Simulation summary

[r2SCAN + harmonic transition-state theory] SiO2 on Si0.75Ge0.25(001) strained to Si, Si dangling bond (backed by two Si and one Ge, a model of the Pb1 centre) near the interface, 1.0 Å into the Si0.75Ge0.25 from interface 1, total charge -1, reaction: Si-H → bare Si + H in a nearby bond (remark: one path at one site in one model; the products have a lower arrangement; only H's modes are counted; no tunnelling; the same calculation in HSE06 missed its lab check): ratio of reverse rate constants for H and D, kr(H)/kr(D), at 125 °C = 1.9, ratio of reverse rate constants for H and D, kr(H)/kr(D), at 400 °C = 1.6
[DFT (r2SCAN)] ordered Hf0.5Zr0.5O2 (Pc), Ti–Mg defect pair (Ti_{Hf}–Mg_{Hf}), polar o-phase, (001) planes stacked Hf/Zr/Hf/Zr, q = -2 (remark: such values missed their lab check): initial-state chemical shift of the O 1s binding energy with respect to the defect-free host, averaged over 2 atoms located 3.0 Å from the center of the defect = -0.62 eV, O 1s binding energy shift relative to defect-free bulk in the initial-state approximation (single atom 3.2 Å from the defect centre) = -0.19 eV, O 1s binding energy shift relative to defect-free bulk in the initial-state approximation (single atom 3.7 Å from the defect centre) = -0.23 eV, O 1s binding energy shift relative to defect-free bulk in the initial-state approximation (single atom 3.8 Å from the defect centre) = -0.69 eV, oxygen 1s initial-state core-level shift (CLS) in binding energy with respect to the pristine crystal, for the one atom with the lower value among 2 inequivalent types 3.9 Å from the center of the defect = -0.35 eV, initial-state O 1s core-level shift (CLS, binding-energy scale) from pristine bulk for one atom in the shell 3.9 Å from the defect center, higher in value of the shell's 2 site classes = -0.25 eV
[PBE0-D3(BJ) on a saddle from the learned potential OrbMol-v2] the gas-phase insertion Ti(CH3)Cl3 + SiCl2 → Ti(SiCl3)(CH3)Cl2 (remark: not checked against measurements; DFT didn't confirm this saddle): relative electronic energy ΔE of the singlet TS (separated reactants as zero) = -30.1 kJ mol⁻¹
[r2SCAN ΔSCF] In-Zn-O in the amorphous phase (In:Zn at. ratio 5:1), Zn atom (neighbours O at 2.01, 2.04, 2.07, 2.15 and 2.27 Å; nearest metal Zn at 2.68 Å), quenched, defect-free, sample ID 3 (remark: not checked against measurements; a learned potential made the glass): ΔBE(Zn 2p) relative to the Zn mean in the defect-free film = 0.16 eV
[DFT (r2SCAN)] In-Ga-O in the amorphous phase (In:Ga at. ratio 3:1), O atom (of those within 4 Å) whose 1s level changes most at an O vacancy holding one H (charge +1) (remark: such values missed their lab check; a learned potential made the glass; some sites aren't minima in HSE06; some sites include a lasting rearrangement of the glass): mean absolute nuclear quadrupole coupling constant C_Q of oxygen-17 across the 5 sites bonded to 3 indium and 1 gallium neighbours = 2.14 MHz, site-averaged ¹⁷O quadrupolar coupling magnitude abs(C_Q) over 7 sites bonded to 4 In = 2.25 MHz
[hybrid DFT (HSE06)] α-aluminium oxide (R-3c), La–La defect pair (La_{Al}–La_{Al}), charge -1, spin 1/2, about C1 symmetry, nucleus: La with 10 O at 2.18 to 3.04 Å, part of the defect and with the most spin (remark: hardly checked against measurements for such a metal; the orbital term is left out, and may be large; the isotropic part lacks core polarization): A_iso(¹³⁹La) = 141 MHz, anisotropic ¹³⁹La hyperfine coupling constant b (A∥ = a + 2b) = 8.13 MHz
[DD-r2SCAN] cubic yttrium(III) oxide, Si–Ca defect pair (Si_{Y}–Ca_{Y}), energetically preferred configuration in each charge state (remark: the supercell may bias an open shell's anisotropy; not checked against measurements): lowest of the three principal elastic dipole components, charge +1, Fermi level pinned to the VBM (positive = lattice dilation) = -11.3 eV, intermediate principal value of the elastic dipole tensor (positive = expansive) for charge state +1, Fermi level at the VBM = -8.9 eV, largest eigenvalue of the defect force-dipole tensor at charge +1, with the Fermi level at the valence band edge (positive when the defect expands the lattice) = -5.9 eV
[rev-vdW-DF2] SWSe/SeWS bilayer of Janus WSSe in the AbA BcB configuration, under -4% biaxial strain, stacking listed bottom to top, anions in uppercase (remark: not checked against measurements; sensitive to the choice of valence shells): d_int (distance between the layers' facing atomic planes) = 3.287 Å
[BEEF-vdW on rev-vdW-DF2 geometries] bare Pt(111) surface, ordered monolayer of the thiol C6H5F9S (R-SH → RS* + ½ H2, R = 1H,1H,2H,2H-perfluorohexyl), 3.75 molecules per square nanometre, with 1 in the computational cell (remark: this kind of calculation missed its lab check; such changes were mostly too negative): work function change upon coating = -0.21 eV
[DD-PBE0] Cl-for-O substitution in amorphous Ga-Zn oxide with 2 Ga to every 1 Zn, mean over sites, EF = Ec, versus ½Cl2 and ½O2 (remark: a learned potential made the glass; not checked against measurements; some of its traps are shallow in r2SCAN, and may ionise in a larger cell): E_form, charge state -1 = 2.39 eV
[PBEsol ΔSCF on HSE06+D3(BJ) geometries] amorphous HfO2 on monolayer WSe2, Se atom (bonded to 1 O at 1.72 Å and 3 W at 2.49 to 2.54 Å; 1.7 Å from the defect's centre; 1.4 Å into the monolayer WSe2 from the interface) at an O dangling bond (backed by one Hf) (charge +1; 0.3 Å into the amorphous HfO2 from the interface) in a stack (remark: atoms' shifts narrowly missed their lab check; one small model of the interface; includes a wider rearrangement of the stack; atoms move off their sites): Se 3d XPS shift relative to the mean line of pristine monolayer WSe2 = 1.83 eV, initial-state part of the Se 3d shift (relative to the mean line inside the monolayer WSe2 without the defect) = 1.95 eV, final-state (screening) part of the Se 3d shift (relative to the mean line inside the monolayer WSe2 without the defect) = -0.12 eV
[optB86b-vdW on r2SCAN geometries] Ni3Si (Pm-3m), Hf migration by the vacancy mechanism, starting from Hf on Ni's site and a vacancy of Ni, whose lowest pair has Hf moved to Si's site (remark: the same calculation in r2SCAN missed its lab check; an upper bound): extrinsic diffusion activation energy (fixed vacancy concentration) = 0.62 eV